Simulation summary

Formula & System & Method & Remark & Result \\
\hline
reaction Ti(CH3)2Cp2* + H* → Ti(CH3)2(Cp)* + CpH* on Al-terminated Al3Ti(110) & - & rev-vdW-DF2 & this method puts whole depositions too far uphill & reaction energy E_rxn, non-interacting separate adsorbates -0.27 eV \\
OH-terminated amorphous HfO2 (6.7 OH nm⁻²) & reaction O-H* + Hf(NMe2)4 → O-Hf(NMe2)3* + HNMe2 (Hf(NMe2)4 = tetrakis(dimethylamido)hafnium) at a full inhibitor layer of acetylacetone (enol) (bound by Hacac + OH* → C5H7O2* + H2O; 3.3 per nm²), cell footprint 1.19 nm² & rev-vdW-DF2//r2SCAN+rVV10 & not checked against measurements; a surface atom is drawn up, over an unknown barrier; one patch of a glass that a learned potential made & reaction energy from the separated reactants to the adsorbed products 0.54 eV; reaction energy from the separated reactants to the separated products 0.59 eV \\
reaction Al(N(CH3)3)* → Al* + N(CH3)3* on Al-terminated θ-CuAl2(001) & - & rev-vdW-DF2 & this method puts whole depositions too far uphill & reaction energy E_rxn, non-interacting separate adsorbates -0.18 eV \\
elementary step BHOH* + * → BH* + OH* on Mo(321) & - & r2SCAN+rVV10//rev-vdW-DF2 & not checked against measurements & reaction energy E_rxn, non-interacting separate adsorbates -0.69 eV \\